Computed values

rev-vdW-DF2 run on Al3B5N8 in Pmm2, no. 25 finished: formation energy = -0.98 eV per atom
PW91 run on Pb2ZrTiO6 in I4mm (remark: doubtful: it includes the strain energy of another functional's geometry) finished: formation energy = -2.43 eV per atom
DFT-LDA run on ordered Mg0.6Zn0.4O in R-3m, no. 166 (remark: doubtful: it includes the strain energy of another functional's geometry) finished: formation energy = -2.31 eV per atom
GGA-PBEsol run on spinel CdCr2S4 finished: formation energy = -0.72 eV per atom
rev-vdW-DF2 run on Sn2Si4C3Ge3 in P3m1, no. 156 finished: formation energy = 0.34 eV per atom
MACE-MPA-0 (machine-learned potential) run on Sc2O3 in C2/m, no. 12 finished: formation energy = -3.63 eV per atom [lab value: Sc2O3 (Ia-3): formation enthalpy = -1909.9 kJ/mol, or -3.959 eV/atom (298 K)]
GGA-PBE run on Li2O in Pn-3m, no. 224 finished: formation energy = -1.58 eV per atom [lab value: Li2O (anti-fluorite, Fm-3m): formation enthalpy = -2.061 eV/atom (298 K)]
MACE-MPA-0 (machine-learned potential) run on CdHgSeTe in P3m1, no. 156 finished: formation energy = -0.36 eV per atom
GGA-PBE run on BeY3PS4 in P-43m, no. 215 finished: formation energy = -1.58 eV per atom
GGA-PBEsol run on Sn2LaNbO6 in P4/mmm, no. 123 (remark: doubtful: it includes the strain energy of another functional's geometry) finished: formation energy = -1.78 eV per atom
GGA-PBE run on MoReC2S2 in P2/m finished: formation energy = 0.49 eV per atom
PET-OMat-S (machine-learned potential) run on InSb in P4/mmm, no. 123 finished: formation energy = 0.07 eV per atom [lab value: InSb (zincblende, F-43m): formation enthalpy = -30.5 kJ/mol (300 K)]